Computed values

Task: estimate the HSEsol result for an isolated sheet of Sn2SSe3.
Answer: theoretical smallest valence-to-conduction band gap at the same k-point 1.567 eV

Q: What does PET-OMAD-S (machine-learned potential) give for SnGeC14 (P-4m2, tetragonal) (under an applied pressure of 4 GPa)?
A: The average volume per atom is 7.4 Å^3/atom.